Calculations on vanadium replacing Al in RuAl (space group Pm-3m) (rich limits from the elemental reference phases or the onset of spontaneous vacancy formation, neglecting secondary compound phases) with PBEsol on r²SCAN geometries (remark: not checked against measurements) yield a defect formation energy of dissolved V, Ru-rich chemical potentials, bulk V reference of -1.23 eV and a defect formation energy of dissolved V, Al-rich chemical potentials, bulk V reference of 0.02 eV.
Calculations on Na replacing Si in NbSi2 (space group P6222) with RPBE on r²SCAN geometries (remark: not checked against measurements) yield a solution energy of Na relative to bulk Na and bulk Si of 3.29 eV.
With PBEsol on rescaled r²SCAN geometries, we obtain for P at a vacancy trap on the Si sublattice of CoSi2 (space group Fm-3m) (P coordinated by 4 Co and 6 Si, vacancy formation energy included, P referenced to P2 gas and removed Si to elemental Si) (remark: not checked against measurements) a dissolution energy neglecting zero-point vibrations of -1.11 eV and an E_sol incl. r2SCAN ZPE of -1.07 eV.
Calculations on one NO molecule in As2Se3 glass (lowest-energy solute site in one amorphous cell, centred 2.8 Å from the nearest atom of the solute-free host, minimum solute–host separation r(N–Se) = 2.75 Å) with r²SCAN+rVV10 (remark: not checked against measurements; a learned potential made the glass; the search can miss sites where the gas takes an electron or reacts) yield an incorporation energy relative to the isolated gas species (negative if bound) of -0.36 eV and a ZPE correction to the solution energy of 0.03 eV.